First-principles data

intermetallic CoPtNi₂ (100) in #119, d_slab = 7.2 Å by HISS (remark: doubtful: it includes the strain energy of another functional's geometry) -> surface energy γ 1.32 J m-2
intermetallic MgTaRh₂ in #123 by PBEsol -> density of states within about 0.4 eV of the Fermi energy 0.722 states/eV per atom
Ca₂MnO₄ (dicalcium manganate), (010) film, around 14 Å in thickness, indices relative to the ordered structure's axes by PBEsol -> calculated E_gap 1.08 eV
thallium gallium oxide TlGaO₂ in #46, neutral native Ga interstitial, 32-atom supercell by r²SCAN -> maximum host-atom displacement 0.993 Å
Zr4Mo4SiGe3 in Pm by HSE06 -> density of states within about 0.4 eV of the Fermi energy 0.349 states/eV per atom
intermetallic Ca₃Ag₂Zn₇ in #12, neutral antisite Ca on the Ag sublattice, relative to the pure elements, supercell of 36 atoms by r²SCAN -> formation enthalpy 0.65 eV
titanium tantalum antimonide Ti₅TaSb₂ in #115, neutral antisite Ti on the Ta sublattice, relative to the pure elements, supercell of 32 atoms by MACE-MPA-0 (machine-learned potential) -> formation enthalpy -0.22 eV
Co4AgSe8 in F-43m by PBEsol -> min. optical phonon freq. at Γ (imag. as negative) 81.31 cm^-1
scandium indium gallium nitride ScInGaN₃ in #9, Cd dopant on a Sc site, 1-in-6 replacement by r²SCAN -> calculated widest gap in the density of states around EF 1.885 eV, calculated energy gap between occupied and unoccupied states 0.000 eV
Rh₃Ru₂OsBa₃P₆ in #22 by LDA -> calculated E_gap 0.00 eV
RhTeBr in C2/m, sheet, 2 layers by LDA -> calculated E_gap 0.68 eV
molybdenum vanadium oxide Mo₂VO₆ in #136, (001) surface plane, d_slab = 8.3 Å by r²SCAN (remark: doubtful: the cell's symmetry or starting geometry may have kept it from a lower structure) -> work function 4.43 eV
Sc4Zn in I4/mmm by HSE12 -> calculated E_gap 0.00 eV
ordered Mg₀.₂₅Zn₀.₇₅S (010) in #8, d_slab = 7.7 Å by r2SCAN+D3(BJ) (remark: doubtful: it includes the strain energy of another functional's geometry) -> surface energy γ 0.65 J m-2
Ge2SeTe in P21/m by GLLB-SC -> calculated smallest valence-to-conduction band gap at the same k-point 0.602 eV
tantalum ruthenium germanide TaRuGe in #187, (112̄0) surface plane, d_slab = 4.3 Å by r²SCAN (remark: doubtful) -> density of states within about 0.2 eV of the Fermi energy 0.995 states/eV per atom
intermetallic Ag₄Al₅ (001) in #2, d_slab = 13.5 Å by HSE06 (remark: doubtful: it includes the strain energy of another functional's geometry) -> surface energy γ 0.68 J m-2
gold indium silicide Au₁₂InSi in #148 by PBEsol+SOC -> calculated E_gap 0.00 eV
intermetallic CaAgGa₄ (110) in #12, d_slab = 5.1 Å by LDA (remark: doubtful: it includes the strain energy of another functional's geometry) -> surface energy γ 0.84 J m-2
intermetallic LaZrCu (001) in #63, d_slab = 12.3 Å by HISS -> density of states within about 0.2 eV of the Fermi energy 0.852 states/eV per atom
intermetallic HfCu₂In, (110) film, ca. 9 Å thick, outermost copper exchanged for nickel by HISS -> calculated E_gap 0.00 eV
cubic Laves phase Mo₂Zr, vanadium dopant on a Zr site, 1-in-8 replacement by LDA -> density of states within about 0.4 eV of the Fermi energy 0.708 states/eV per atom
intermetallic NbFe₄Pt₅ in #123 by HSE06 (remark: doubtful: it includes the strain energy of another functional's geometry) -> formation energy -0.57 eV/atom
intermetallic Mg₂AuAg (110) in #225, d_slab = 9.2 Å by WC -> calculated E_gap 0.00 eV